| Compound | Case | Theory | Remark | Result |
|---|---|---|---|---|
| BSG oxide with a 4:15 B-to-Si atomic ratio (simulation cell Si30B8O72) | one triplet O2 molecule, at one cell's bottleneck, in a ring of 7 Si, 3 B and 10 O atoms, centred 2.49 Å from the nearest atom of the undisturbed glass, closest contact O to O 2.65 Å | PBE0-D3(BJ) on r²SCAN+rVV10 geometries | not checked against measurements; the glass is a bond-switching model; the search can miss sites where the gas takes an electron or reacts | ETS − E_gas for permeation (TS: highest point of the easiest path through the glass, gas: free-gas reference state) 0.28 eV; migration energy Em (deepest site to the peak of the lowest-barrier path across the glass) 0.53 eV |
| the reactant complex of the gas-phase protolysis GeCl3OH + H2O → GeCl2(OH)2 + HCl | singlet | ωB97X-D3(BJ) | - | H-Cl bond distance (bond that forms during the reaction) 3.02 Å; Mayer bond order for the hydrogen–chlorine bond established in the course of the reaction 0.00 |
| amorphous In-Ga-Zn-O (In:Ga:Zn = 3:1:1) | O atom (bonded to 1 In and 2 Ga at 1.84 to 2.10 Å), defect-free, melt-quenched sample 5 | LAK on r²SCAN geometries | such values missed their lab check; a learned potential made the glass | ¹⁷O QCC (C_Q) 5.35 MHz |
| indium gallium oxide (amorphous, 2 In per 1 Ga) | O atom (of a hydroxyl; neighbours In at 2.09 Å (which has 5 O), In at 2.12 Å (6 O); H at 0.981 Å; 0.98 Å from the defect) at an O vacancy holding two H (charge +2; as one H on metal and a hydroxyl; the missing O was bonded to 2 In and 2 Ga; nearest metals Ga at 1.9 Å, In at 2.2 Å, In at 2.3 Å, Ga at 3.3 Å and Ga at 3.5 Å) | r²SCAN | such values missed their lab check; a learned potential made the glass; the sign means little, as η is near 1 | ¹⁷O QCC (C_Q) 6.26 MHz; EFG asymmetry parameter η 0.86 |
| α-quartz germanium dioxide | yttrium incorporated on the germanium sublattice adjacent to a missing oxygen atom, charge 0, spin 1/2, about C1 symmetry, nucleus: O with 2 Ge at 1.77 to 1.78 Å and 1 Y at 2.90 Å, 1.78 Å from the atom with the most spin | r²SCAN on HSE06 geometries | this charge is never the stable one; in a test radical the isotropic part was over 25% off the all-electron value | ¹⁷O Fermi contact term -46.4 MHz; uniaxial hyperfine constant b of the oxygen-17 nucleus (A∥ = a + 2b) -17.7 MHz |
| bare In0.5Ga0.5As(110) | etch step *AsH + HCl(g) → Cl (on 1 In) + *AsH-H (HCl splitting its H-Cl bond; once the site has reacted with 1 HCl), 1.46 nm² cell | RPBE//r²SCAN+rVV10 | not checked against measurements; a barrierless path may exist; the alloy is an ordered stand-in | activation energy from the adsorbed state 0.85 eV; transition-state energy relative to the separated reactants 0.62 eV; activation energy of the reverse reaction 0.58 eV |
| α-cristobalite SiO2(101) with 4.9 single silanols per nm² | surface O atom (bonded to H and Si, and to Hf of the adsorbate; level with the adsorbate-free surface's top heavy atom) beside the adsorbed product of the step O-Hf(OEt)3* → O-HfH(OEt)2* + MeCH=O (earlier: Hf(OEt)4 monomer binds at O-H and loses OEt as EtOH), coverage 0.61 per nm² | r²SCAN+rVV10 | the product may have lower forms | d(O–H) 0.97 Å; d(O–Si) 1.66 Å; d(O–Hf_ads) 2.39 Å |
| H-terminated Si(111) with 5.2 H per nm² replaced by F | one impact of a neutral 50 eV Ar atom, normal incidence, aim point 0.1 Å from the highest-lying Si, line–atom distances 0.10 Å (H, 1.5 Å above top) and 0.10 Å (Si, at top), 0 K slab, depth = distance below the highest host atom, negative when above | r²SCAN molecular dynamics | one trajectory, not a mean | substrate kinetic energy Ek at 23.8 fs 18.90 eV; substrate kinetic energy Ek at 31.4 fs 30.53 eV; substrate kinetic energy Ek at 107 fs 4.64 eV; substrate kinetic energy Ek at 224 fs 3.18 eV; substrate kinetic energy Ek at 290 fs 2.52 eV; substrate kinetic energy Ek at 345.5 fs 3.46 eV |
| Ge at an Ru site in a-Ru80P20 | site-averaged | r²SCAN | not checked against measurements; a learned potential made the glass; sites were chosen for an easy hop of the host's atom | attractive interaction energy with a neighbouring Ru vacancy (negative if repulsive) 0.31 eV; Em (hop into adjacent Ru vacancy) 0.49 eV |
| Zr(NMe2)4 adsorbed on GaN(0001), with NH2 on three in four of the top Ga atoms and NH3 on the rest | associative (non-dissociative) adsorption at 0.95 nm⁻² | ωB97M-V//r²SCAN+rVV10 | not checked against measurements; the slab has an unscreened polarization field | electronic adsorption energy ΔE_ads, exothermic negative -0.90 eV |
| single yttrium atom on the (100) face of gold | - | r²SCAN+rVV10 | this method missed its lab check on barriers; the adatom is metastable, as it's lower once it enters or rearranges the surface | activation energy for adatom hopping along the easiest direction 0.763 eV; activation energy for adatom exchange with a surface atom 0.088 eV |
| amorphous InGaZnO4 | In atom (neighbours O at 2.13, 2.14, 2.15, 2.16 and 2.25 Å; nearest metal In at 3.18 Å; 4.89 Å from the defect) at an O vacancy with one H 2.7 Å away (charge 0; as H on metal; the missing O was bonded to 1 In, 1 Ga and 1 Zn; the metals nearest to the vacant site are In at 2.0 Å, Zn at 2.1 Å, Zn at 2.3 Å, Zn at 3.1 Å and In at 3.2 Å) | HSE06 on r²SCAN geometries | not checked against measurements; a learned potential made the glass; the structure isn't a minimum in HSE06; it may ionize in a larger cell; this method's Ga and In couplings were 30 to 70% too small in two measured radicals; the isotropic part lacks core polarization; this form is never the stable one in HSE06 | a_iso(¹¹⁵In) 263 MHz; smallest-magnitude principal value of the ¹¹⁵In hyperfine tensor 259 MHz; ¹¹⁵In HFCC (intermediate-magnitude principal component) 259 MHz; strongest principal hyperfine coupling to the indium-115 nucleus 271 MHz |